First-principles data

Within r²SCAN+rVV10 with HSE06 band edges, GeSe(100) contacted by Ni$_3$C(01-12) (remark: this method failed a lab check: a barrier's change between two metals on one substrate) is found to have a barrier height Φ$_{Bn}$ of 0.61 eV and a barrier height Φ$_{Bp}$ of 0.72 eV. Within HSE06 + SOC, the CdTe$_{0.0625}$S$_{0.9375}$/In$_{0.3125}$Ga$_{0.6875}$As$_{0.9375}$Sb$_{0.0625}$ interface on InP(110) (remark: this method failed a lab check: barrier for electrons) is found to have a conduction band discontinuity ΔE$_c$ (positive if higher in In$_{0.3125}$Ga$_{0.6875}$As$_{0.9375}$Sb$_{0.0625}$) of -0.063 eV.